* Mn2WSi [Fm-3m], (110) surface, no spin: r2SCAN work function 4.77 eV
* tetragonal PbZr2O2(102) surface [I4/mmm]: PBEsol work function 3.61 eV
* orthorhombic ScRhIr5SnB(010) surface [Imm2]: r2SCAN work function 4.60 eV
* hexagonal YHg2(10-11) surface [P6/mmm]: r2SCAN work function 3.69 eV
* tetragonal Pd8Si(101) surface [I4/mmm]: r2SCAN work function 4.68 eV
* tetragonal Sc2NiCu(103) surface [P4/mmm], spin-unpolarized: r2SCAN work function 3.50 eV
* rhombohedral BaIn2Sn2Sb2(01-15) surface [R-3m]: r2SCAN+rVV10 work function 4.05 eV
* β-Nb2C(11-22) surface: r2SCAN work function 3.68 eV